Calculated properties

compound & space group & functional & excess of the least direct gap over the band gap in PBE-1/2 [eV] \\
\hline
KAlSiS$_4$ & I222 & PBE-1/2 & 0.00 \\